amorphous In-Ga-Zn oxide (In:Ga:Zn = 2:3:1), O atom (bonded to 2 Ga and 1 Zn at 1.81 to 1.96 Å), defect-free, quenched sample 7 by r2SCAN (remark: such values missed their lab check; a learned potential made the glass) → quadrupole coupling C_Q of ¹⁷O 4.21 MHz, field-gradient asymmetry η 0.60
non-crystalline In–Ga–Zn oxide with [In]:[Ga]:[Zn] = 3:1:1, O atom (bonded to 2 In, 1 Ga and 1 Zn at 1.94 to 2.21 Å), sample 5, generated by quenching, no defect introduced by HSE06 on r2SCAN geometries (remark: such values missed their lab check; a learned potential made the glass; the sign means little, as η is near 1) → quadrupole coupling C_Q of ¹⁷O -1.71 MHz
non-crystalline In–Ga–Zn oxide with [In]:[Ga]:[Zn] = 2:1:3, O atom (bonded to 2 In, 1 Ga and 1 Zn; 2.66 Å from the defect) at an O vacancy holding two H (charge 0; as two H on metals; the missing O was bonded to 2 In and 2 Zn; nearest metals In at 2.2 Å, In at 2.2 Å, Zn at 2.4 Å, Zn at 3.1 Å and Zn at 3.1 Å) by LAK on r2SCAN geometries (remark: such values missed their lab check; a learned potential made the glass) → quadrupole coupling C_Q of ¹⁷O -2.49 MHz
non-crystalline In–Ga–Zn oxide with [In]:[Ga]:[Zn] = 1:3:2, O atom (bonded to 3 Ga; 2.77 Å from the defect) at interstitial H (charge -1; as H on metal; nearest metals Ga at 1.8 Å, In at 1.9 Å, Ga at 3.1 Å, Ga at 3.3 Å and Ga at 3.3 Å) by HSE06 on r2SCAN geometries (remark: such values missed their lab check; a learned potential made the glass; usually not the lowest form at this charge; includes a lasting rearrangement of the glass) → quadrupole coupling C_Q of ¹⁷O 6.51 MHz
non-crystalline In–Ga–Zn oxide with [In]:[Ga]:[Zn] = 2:1:1, O atom (bonded to 3 In and 1 Ga; to 2 In, 1 Ga and 1 Zn without the defect; 3.39 Å from the defect) at an O vacancy holding one H (charge -1; as H on metal; the missing O was bonded to 1 In, 1 Ga and 1 Zn; nearest metals Zn at 1.5 Å, Ga at 1.8 Å, In at 2.0 Å, Ga at 2.7 Å and Zn at 3.5 Å) by r2SCAN (remark: such values missed their lab check; a learned potential made the glass; the structure isn't a minimum in HSE06; it may ionize in a larger cell; metals trap two of the electrons, and in HSE06 such forms are almost never as stable as charge +1) → quadrupole coupling C_Q of ¹⁷O 4.67 MHz, field-gradient asymmetry η 0.52
amorphous InZnO_x (In/Zn = 2/1), O atom (bonded to 2 In and 2 Zn; 3.77 Å from the defect) at an O vacancy (charge 0; the missing O was bonded to 4 In; nearest metals In at 1.4 Å, In at 2.0 Å, In at 2.4 Å, In at 2.8 Å and Zn at 3.7 Å) by HSE06 on r2SCAN geometries (remark: such values missed their lab check; a learned potential made the glass) → quadrupole coupling C_Q of ¹⁷O -1.99 MHz
amorphous InZnO_x (In/Zn = 5/1), O atom (bonded to 4 In at 2.11 to 2.49 Å) (the lower in coupling of 2 such), sample 5, generated by quenching, no defect introduced by r2SCAN (remark: such values missed their lab check; a learned potential made the glass; the sign means little, as η is near 1) → quadrupole coupling C_Q of ¹⁷O -2.69 MHz, field-gradient asymmetry η 0.94
amorphous Ga-Zn oxide (Ga:Zn = 5:1), O atom (bonded to 3 Ga; 2.87 Å from the defect) at an O vacancy holding one H (charge +1; as H on metal; the missing O was bonded to 3 Ga; nearest metals Ga at 1.9 Å, Ga at 2.0 Å, Ga at 2.1 Å, Ga at 3.0 Å and Ga at 3.5 Å) by r2SCAN (remark: such values missed their lab check; a learned potential made the glass) → quadrupole coupling C_Q of ¹⁷O 4.16 MHz, field-gradient asymmetry η 0.32
amorphous InGaO_x (In/Ga = 3/1), O atom (bonded to 2 In and 1 Ga; 3.16 Å from the defect) at interstitial H (charge -1; as H on metal; nearest metals Ga at 1.6 Å, In at 2.4 Å, In at 3.1 Å, In at 3.3 Å and Ga at 3.6 Å) by LAK on r2SCAN geometries (remark: such values missed their lab check; a learned potential made the glass; usually not the lowest form at this charge; includes a lasting rearrangement of the glass) → quadrupole coupling C_Q of ¹⁷O 5.45 MHz
amorphous InZnO_x (In/Zn = 1/5), O atom (bonded to 1 In and 4 Zn; 3.03 Å from the defect) at an O vacancy (charge 0; the missing O was bonded to 1 In and 3 Zn; nearest metals Zn at 1.5 Å, Zn at 2.0 Å, Zn at 2.4 Å, In at 2.5 Å and Zn at 3.1 Å) by LAK on r2SCAN geometries (remark: such values missed their lab check; a learned potential made the glass) → quadrupole coupling C_Q of ¹⁷O -3.84 MHz
non-crystalline In–Ga–Zn oxide with [In]:[Ga]:[Zn] = 1:4:1, O atom (bonded to 3 Ga at 1.86 to 2.05 Å), sample 8, generated by quenching, no defect introduced by HSE06 on r2SCAN geometries (remark: such values missed their lab check; a learned potential made the glass) → quadrupole coupling C_Q of ¹⁷O 5.29 MHz
non-crystalline In–Ga–Zn oxide with [In]:[Ga]:[Zn] = 10:1:1, O atom (bonded to 4 In; 3.57 Å from the defect) at an O vacancy (charge 0; the missing O was bonded to 3 In and 1 Ga; nearest metals Ga at 1.5 Å, In at 2.2 Å, In at 2.2 Å, In at 2.8 Å and In at 3.6 Å) by HSE06 on r2SCAN geometries (remark: such values missed their lab check; a learned potential made the glass; the structure isn't a minimum in HSE06; includes a lasting rearrangement of the glass; the sign means little, as η is near 1) → quadrupole coupling C_Q of ¹⁷O -0.54 MHz
amorphous InGaO_x (In/Ga = 1/1), O atom (bonded to 2 In and 2 Ga; 3.53 Å from the defect) at two interstitial H from a split H2 (charge 0; as one H on metal and a hydroxyl; the metals nearest to either H are In at 1.8 Å, Ga at 2.3 Å, In at 2.7 Å, In at 2.7 Å and In at 2.8 Å) by HSE06 on r2SCAN geometries (remark: such values missed their lab check; a learned potential made the glass) → quadrupole coupling C_Q of ¹⁷O 3.05 MHz
non-crystalline In–Ga–Zn oxide with [In]:[Ga]:[Zn] = 1:2:1, O atom (bonded to 1 In, 1 Ga and 1 Zn; 2.70 Å from the defect) at interstitial H (charge -1; as a hydroxyl; nearest metals Ga at 2.4 Å, Ga at 2.5 Å, In at 3.1 Å, Ga at 3.3 Å and Ga at 3.3 Å) by r2SCAN (remark: such values missed their lab check; a learned potential made the glass; metals trap two of the electrons, and in HSE06 such forms are almost never as stable as charge +1; includes a lasting rearrangement of the glass) → quadrupole coupling C_Q of ¹⁷O 4.41 MHz, field-gradient asymmetry η 0.88
non-crystalline In–Ga–Zn oxide with [In]:[Ga]:[Zn] = 3:2:1, O atom (bonded to 3 In and 1 Ga; 3.53 Å from the defect) at interstitial H (charge +1; as a hydroxyl; nearest metals Ga at 2.4 Å, In at 2.6 Å, Ga at 2.7 Å, Ga at 3.1 Å and Ga at 3.2 Å) by HSE06 on r2SCAN geometries (remark: such values missed their lab check; a learned potential made the glass; includes a lasting rearrangement of the glass) → quadrupole coupling C_Q of ¹⁷O 1.93 MHz
low-density amorphous InGaZnO$_4$ (4.75 g/cm³), O atom (bonded to 3 In; 2.54 Å from the defect) at an O vacancy (charge 0; the missing O was bonded to 2 In and 1 Ga; nearest metals Ga at 1.4 Å, In at 2.0 Å, In at 2.0 Å, Ga at 3.1 Å and Zn at 3.1 Å) by HSE06 on r2SCAN geometries (remark: such values missed their lab check; a learned potential made the glass) → quadrupole coupling C_Q of ¹⁷O 5.53 MHz
amorphous GaZnO_x (Ga/Zn = 2/1), O atom (bonded to 1 Ga and 2 Zn at 1.78 to 1.95 Å), sample 7, generated by quenching, no defect introduced by r2SCAN (remark: such values missed their lab check; a learned potential made the glass) → quadrupole coupling C_Q of ¹⁷O 3.80 MHz, field-gradient asymmetry η 0.29
amorphous InZnO_x (In/Zn = 1/1), O atom (bonded to 1 In and 3 Zn; 3.43 Å from the defect) at an O vacancy (charge 0; the missing O was bonded to 1 In and 2 Zn; nearest metals In at 1.2 Å, Zn at 1.8 Å, Zn at 1.8 Å, In at 3.4 Å and Zn at 3.5 Å) by HSE06 on r2SCAN geometries (remark: such values missed their lab check; a learned potential made the glass) → quadrupole coupling C_Q of ¹⁷O -2.23 MHz
non-crystalline In–Ga–Zn oxide with [In]:[Ga]:[Zn] = 5:1:6, O atom (bonded to 2 In and 1 Zn; 2.63 Å from the defect) at interstitial H (charge -1; as a hydroxyl; nearest metals Zn at 2.5 Å, Zn at 2.6 Å, Ga at 2.7 Å, In at 2.7 Å and In at 2.8 Å) by HSE06 on r2SCAN geometries (remark: such values missed their lab check; a learned potential made the glass; it may ionize in a larger cell; metals trap two of the electrons, and in HSE06 such forms are almost never as stable as charge +1; includes a lasting rearrangement of the glass) → quadrupole coupling C_Q of ¹⁷O 4.94 MHz
non-crystalline In–Ga–Zn oxide with [In]:[Ga]:[Zn] = 2:1:2, O atom (bonded to 2 In and 1 Zn; 3.92 Å from the defect) at interstitial H (charge +1; as a hydroxyl; nearest metals Zn at 2.4 Å, Zn at 2.4 Å, In at 2.5 Å, In at 2.6 Å and Ga at 2.7 Å) by HSE06 on r2SCAN geometries (remark: such values missed their lab check; a learned potential made the glass) → quadrupole coupling C_Q of ¹⁷O 5.04 MHz
amorphous GaZnO_x (Ga/Zn = 1/1), O atom (bonded to 3 Ga and 1 Zn; to 2 Ga and 1 Zn without the defect; 2.92 Å from the defect) at an O vacancy (charge +2; the missing O was bonded to 2 Ga and 1 Zn; nearest metals Zn at 2.0 Å, Ga at 2.2 Å, Ga at 2.9 Å, Zn at 3.3 Å and Ga at 3.5 Å) by HSE06 on r2SCAN geometries (remark: such values missed their lab check; a learned potential made the glass) → quadrupole coupling C_Q of ¹⁷O 2.60 MHz
amorphous In-Zn oxide (In:Zn = 1:3), O atom (of a hydroxyl; neighbours Zn at 2.06 Å (which has 4 O), Zn at 2.07 Å (4 O), In at 2.18 Å (6 O); H at 0.979 Å; 0.98 Å from the defect) at interstitial H (charge +1; as a hydroxyl; nearest metals Zn at 2.3 Å, Zn at 2.5 Å, Zn at 2.5 Å, Zn at 2.5 Å and In at 2.6 Å) by r2SCAN (remark: such values missed their lab check; a learned potential made the glass) → quadrupole coupling C_Q of ¹⁷O -5.66 MHz, field-gradient asymmetry η 0.53
amorphous InGaO_x (In/Ga = 1/5), O atom (bonded to 3 Ga; 3.19 Å from the defect) at an O vacancy (charge +2; the missing O was bonded to 3 Ga; nearest metals Ga at 1.6 Å, Ga at 2.0 Å, Ga at 2.1 Å, In at 2.9 Å and Ga at 3.6 Å) by LAK on r2SCAN geometries (remark: such values missed their lab check; a learned potential made the glass) → quadrupole coupling C_Q of ¹⁷O 5.67 MHz
amorphous InGaO_x (In/Ga = 2/1), O atom (bonded to 2 In and 1 Ga at 1.84 to 2.13 Å), sample 3, generated by quenching, no defect introduced by r2SCAN (remark: such values missed their lab check; a learned potential made the glass) → quadrupole coupling C_Q of ¹⁷O 3.03 MHz, field-gradient asymmetry η 0.52
non-crystalline In–Ga–Zn oxide with [In]:[Ga]:[Zn] = 1:3:6, O atom (bonded to 1 In and 2 Ga; 3.68 Å from the defect) at interstitial H (charge +1; as a hydroxyl; nearest metals Zn at 2.5 Å, Ga at 2.7 Å, In at 2.8 Å, Zn at 3.0 Å and Zn at 3.1 Å) by LAK on r2SCAN geometries (remark: such values missed their lab check; a learned potential made the glass) → quadrupole coupling C_Q of ¹⁷O 5.45 MHz
non-crystalline In–Ga–Zn oxide with [In]:[Ga]:[Zn] = 4:1:1, O atom (bonded to 2 In and 2 Zn; 3.53 Å from the defect) at interstitial H (charge +1; as a hydroxyl; nearest metals In at 2.5 Å, Zn at 2.5 Å, In at 2.6 Å, In at 2.8 Å and In at 3.0 Å) by LAK on r2SCAN geometries (remark: such values missed their lab check; a learned potential made the glass) → quadrupole coupling C_Q of ¹⁷O -1.88 MHz
amorphous InGaO_x (In/Ga = 1/2), O atom (bonded to 1 In and 3 Ga; 2.84 Å from the defect) at an O vacancy holding one H (charge -1; as H on metal; the missing O was bonded to 3 In and 1 Ga; nearest metals Ga at 1.8 Å, In at 2.2 Å, In at 2.4 Å, In at 2.7 Å and Ga at 2.8 Å) by r2SCAN (remark: such values missed their lab check; a learned potential made the glass; metals trap two of the electrons, and in HSE06 such forms are almost never as stable as charge +1; includes a lasting rearrangement of the glass) → quadrupole coupling C_Q of ¹⁷O 4.51 MHz, field-gradient asymmetry η 0.86
a-Ga$_2$O$_3$, O atom (bonded to 3 Ga at 1.83 to 1.89 Å) (the 3rd highest in coupling of 3 such), sample 6, generated by quenching, no defect introduced by HSE06 on r2SCAN geometries (remark: such values missed their lab check; a learned potential made the glass) → quadrupole coupling C_Q of ¹⁷O 6.23 MHz
amorphous GaZnO_x (Ga/Zn = 1/5), O atom (bonded to 4 Zn; 2.71 Å from the defect) at an O vacancy with one H 2.8 Å away (charge -1; as H on metal; the missing O was bonded to 1 Ga and 2 Zn; the metals nearest to the vacant site are Zn at 1.5 Å, Ga at 1.6 Å, Zn at 1.9 Å, Zn at 3.2 Å and Zn at 3.5 Å) by LAK on r2SCAN geometries (remark: such values missed their lab check; a learned potential made the glass; metals trap two of the electrons, and in HSE06 such forms are almost never as stable as charge +1) → quadrupole coupling C_Q of ¹⁷O 3.12 MHz
amorphous Ga-Zn oxide (Ga:Zn = 1:2), O atom (bonded to 2 Ga and 1 Zn at 1.83 to 2.00 Å) (the lower in coupling of 2 such), defect-free, quenched sample 4 by r2SCAN (remark: such values missed their lab check; a learned potential made the glass) → quadrupole coupling C_Q of ¹⁷O 4.34 MHz, field-gradient asymmetry η 0.73
amorphous In-Zn oxide (In:Zn = 1:2), O atom (bonded to 2 In and 2 Zn; 3.01 Å from the defect) at an O vacancy (charge 0; the missing O was bonded to 1 In and 3 Zn; nearest metals Zn at 1.7 Å, Zn at 1.8 Å, In at 2.2 Å, Zn at 2.7 Å and In at 3.0 Å) by LAK on r2SCAN geometries (remark: such values missed their lab check; a learned potential made the glass; it may ionize in a larger cell; includes a lasting rearrangement of the glass) → quadrupole coupling C_Q of ¹⁷O 1.59 MHz
amorphous In2O3, O atom (bonded to 4 In at 2.08 to 2.43 Å), defect-free, quenched sample 6 by HSE06 on r2SCAN geometries (remark: such values missed their lab check; a learned potential made the glass) → quadrupole coupling C_Q of ¹⁷O 3.58 MHz